First-principles data

DFT (r2SCAN) gives C1 Hf1 Nb1 Sn1 [P63mc] an average atomic basin volume of hafnium from Bader analysis of 13.5 Å³, an average atomic basin volume of niobium from Bader analysis of 14.2 Å³, an average atomic basin volume of tin from Bader analysis of 25.3 Å³ and an average atomic basin volume of carbon from Bader analysis of 12.8 Å³.
r2SCAN+rVV10 predicts that Ag1 Se1 Sr1 Te2 Y1 [Cmcm] has an average atomic basin volume of silver from Bader analysis of 21.3 Å³, an average atomic basin volume of strontium from Bader analysis of 20.2 Å³, an average atomic basin volume of yttrium from Bader analysis of 15.9 Å³, an average atomic basin volume of tellurium from Bader analysis of 41.3 Å³ and an average atomic basin volume of selenium from Bader analysis of 31.1 Å³.
DFT (r2SCAN) predicts that In1 La2 Pt4 Zn3 [P-4m2] has an average atomic basin volume of lanthanum from Bader analysis of 21.4 Å³, an average atomic basin volume of platinum from Bader analysis of 24.4 Å³, an average atomic basin volume of zinc from Bader analysis of 13.6 Å³ and an average atomic basin volume of indium from Bader analysis of 18.7 Å³.
DFT (r2SCAN) predicts that Co2 Ge2 La1 [P4/nmm] has an average atomic basin volume of lanthanum from Bader analysis of 20.3 Å³, an average atomic basin volume of cobalt from Bader analysis of 14.5 Å³ and an average atomic basin volume of germanium from Bader analysis of 18.1 Å³.
DFT (r2SCAN) predicts that 3R-CaSi2 has an average atomic basin volume of calcium from Bader analysis of 14.8 Å³ and an average atomic basin volume of silicon from Bader analysis of 26.2 Å³.
DFT (r2SCAN) predicts that Ba1 F6 Ir1 [R-3m] has an average atomic basin volume of barium from Bader analysis of 23.0 Å³, an average atomic basin volume of iridium from Bader analysis of 12.3 Å³ and an average atomic basin volume of fluorine from Bader analysis of 13.7 Å³.
DFT (r2SCAN) predicts that Ga1 Nb1 V2 [P4/mmm] has an average atomic basin volume of niobium from Bader analysis of 17.5 Å³, an average atomic basin volume of vanadium from Bader analysis of 12.6 Å³ and an average atomic basin volume of gallium from Bader analysis of 17.9 Å³.
DFT (r2SCAN) predicts that Ba1 F1 Nb4 O5 [P4/mmm] has an average atomic basin volume of barium from Bader analysis of 22.7 Å³, an average atomic basin volume of niobium from Bader analysis of 12.7 Å³, an average atomic basin volume of oxygen from Bader analysis of 12.2 Å³ and an average atomic basin volume of fluorine from Bader analysis of 11.9 Å³.
DFT (r2SCAN) gives Pd1 Zn2 Zr2 [P4/mbm] an average atomic basin volume of zirconium from Bader analysis of 15.5 Å³, an average atomic basin volume of palladium from Bader analysis of 23.2 Å³ and an average atomic basin volume of zinc from Bader analysis of 17.2 Å³.
DFT (r2SCAN) predicts that C2 K1 N4 Y1 [Pbcn] has an average atomic basin volume of potassium from Bader analysis of 20.7 Å³, an average atomic basin volume of yttrium from Bader analysis of 13.3 Å³, an average atomic basin volume of carbon from Bader analysis of 7.8 Å³ and an average atomic basin volume of nitrogen from Bader analysis of 19.9 Å³.
DFT (r2SCAN) gives Mg1 Rh2 Si1 [P4/mmm] an average atomic basin volume of magnesium from Bader analysis of 5.3 Å³, an average atomic basin volume of rhodium from Bader analysis of 19.9 Å³ and an average atomic basin volume of silicon from Bader analysis of 9.5 Å³.
r2SCAN+rVV10 gives Fe1 In1 O1 [P4/mmm] an average atomic basin volume of iron from Bader analysis of 11.5 Å³, an average atomic basin volume of indium from Bader analysis of 25.5 Å³ and an average atomic basin volume of oxygen from Bader analysis of 13.1 Å³.
DFT (r2SCAN) predicts that Ni3 P2 [C2/m] has an average atomic basin volume of nickel from Bader analysis of 10.3 Å³ and an average atomic basin volume of phosphorus from Bader analysis of 13.7 Å³.
DFT (r2SCAN) predicts that Ag2 Al1 Ge1 S4 [I-4] has an average atomic basin volume of silver from Bader analysis of 22.1 Å³, an average atomic basin volume of aluminum from Bader analysis of 5.4 Å³, an average atomic basin volume of germanium from Bader analysis of 17.3 Å³ and an average atomic basin volume of sulfur from Bader analysis of 28.1 Å³.
DFT (r2SCAN) predicts that As1 Eu1 I1 O2 [P21/m] has an average atomic basin volume of europium from Bader analysis of 20.1 Å³, an average atomic basin volume of arsenic from Bader analysis of 16.0 Å³, an average atomic basin volume of oxygen from Bader analysis of 14.3 Å³ and an average atomic basin volume of iodine from Bader analysis of 46.4 Å³.
DFT (r2SCAN) gives Ag10 Mg3 Y4 [Cmce] an average atomic basin volume of yttrium from Bader analysis of 16.3 Å³, an average atomic basin volume of magnesium from Bader analysis of 7.1 Å³ and an average atomic basin volume of silver from Bader analysis of 26.4 Å³.
DFT (r2SCAN) predicts that Ag2AuZn7 [Cm] has an average atomic basin volume of silver from Bader analysis of 18.8 Å³, an average atomic basin volume of gold from Bader analysis of 22.0 Å³ and an average atomic basin volume of zinc from Bader analysis of 14.0 Å³.
DFT (r2SCAN) gives Hf2VMn3 [R-3m] an average atomic basin volume of hafnium from Bader analysis of 15.8 Å³, an average atomic basin volume of vanadium from Bader analysis of 13.9 Å³ and an average atomic basin volume of manganese from Bader analysis of 16.4 Å³.
DFT (r2SCAN) predicts that B2 Fe5 Mn1 Sc2 [P4/mbm] has an average atomic basin volume of scandium from Bader analysis of 9.8 Å³, an average atomic basin volume of manganese from Bader analysis of 13.3 Å³, an average atomic basin volume of iron from Bader analysis of 13.3 Å³ and an average atomic basin volume of boron from Bader analysis of 10.1 Å³.
DFT (r2SCAN) gives Li1 S2 Sc1 [R-3m] an average atomic basin volume of lithium from Bader analysis of 3.7 Å³, an average atomic basin volume of scandium from Bader analysis of 9.9 Å³ and an average atomic basin volume of sulfur from Bader analysis of 29.0 Å³.
r2SCAN+rVV10 predicts that BaLaRh [R-3m] has an average atomic basin volume of barium from Bader analysis of 42.8 Å³, an average atomic basin volume of lanthanum from Bader analysis of 33.3 Å³ and an average atomic basin volume of rhodium from Bader analysis of 34.3 Å³.
r2SCAN+rVV10 gives Br6 Cs2 Sn1 Tl2 [C2/m] an average atomic basin volume of cesium from Bader analysis of 39.0 Å³, an average atomic basin volume of thallium from Bader analysis of 33.9 Å³, an average atomic basin volume of tin from Bader analysis of 23.8 Å³ and an average atomic basin volume of bromine from Bader analysis of 41.2 Å³.
DFT (r2SCAN) gives BaF3 [R-3m] an average atomic basin volume of barium from Bader analysis of 22.0 Å³ and an average atomic basin volume of fluorine from Bader analysis of 12.8 Å³.
r2SCAN+rVV10 predicts that C10H14N2O4 [P-1] has an average atomic basin volume of carbon from Bader analysis of 8.2 Å³, an average atomic basin volume of hydrogen from Bader analysis of 4.8 Å³, an average atomic basin volume of oxygen from Bader analysis of 15.9 Å³ and an average atomic basin volume of nitrogen from Bader analysis of 12.8 Å³.